{"formula": "interstitial H in amorphous In-Ga-Zn oxide (In:Ga:Zn = 2:3:1)", "case": "174-atom sample no. 8", "xc": "HSE", "remark": "a learned potential made the glass; not checked against measurements; the RPA puts such levels lower in energy", "transition level below conduction band (+1/-1, between each charge's most stable site, counting only the hydride at -1) [eV]": -0.76, "transition level below conduction band (+1/-1, between each charge's most stable site) [eV]": -0.45}